Crystal  Case  Method  Remark  s-projected atomic spin population (PAW sphere) [electrons]  on-site p spin magnetisation within the PAW radius [electrons]
melt-quenched amorphous InGaZnO<sub>4</sub> (quench rate 3 K/ps)  O atom (neighbours Ga at 1.99 Å (which has 5 O), Zn at 2.00 Å (4 O), In at 2.27 Å (6 O), In at 2.44 Å (6 O); H at 2.19 Å; 2.2 Å from the defect) at interstitial H (charge 0; as H on metal; nearest metals Zn at 1.7 Å, Ga at 2.2 Å, Ga at 2.7 Å, In at 2.9 Å and Zn at 3.2 Å)  LAK on r2SCAN geometries  a learned potential made the glass; this form is never the stable one in HSE06  0.009  0.202